DFT results

Calculations on the reaction Al(Me-amd)Cl* → Al(Me-amd)* + Cl* on Al-terminated NiAl(100) (Me-amd: N,N'-dimethylacetamidinate) with rev-vdW-DF2 yield a dTS(Al-Cl), breaking bond of 3.13 Å, an imaginary frequency of the transition state (magnitude, rigid slab) of 40 1/cm, a net Bader charge on the adsorbate in the activated complex of -2.74 e and a ZPE correction to the forward barrier of -0.04 eV.

With rev-vdW-DF2, we obtain for the reaction Al(acac)Cl* → Al(acac)* + Cl* on Al/Cu-terminated θ-CuAl2(101) (acac: acetylacetonate) a dTS(Al-Cl), breaking bond of 3.06 Å, an imaginary frequency of the transition state (magnitude, rigid slab) of 42 1/cm, a net Bader charge on the adsorbate in the activated complex of 0.08 e and a ZPE correction to the forward barrier of 0.01 eV.

With rev-vdW-DF2, we obtain for the reaction AlCl3* → AlCl2* + Cl* on Al/Co-terminated CoAl(110) precovered with 3.3 CH2CHCH2 per nm² (0.91 nm² cell) (remark: the barrier may be too high, as the path starts above the reactants' lowest state; the saddle has no imaginary mode on a rigid slab; the layer rearranges into a higher form than its reference, and a lower one may exist) a dTS(Al-Cl), breaking bond of 3.24 Å, a net Bader charge on the adsorbate in the activated complex of -0.12 e and a ZPE correction to the forward barrier of -0.01 eV.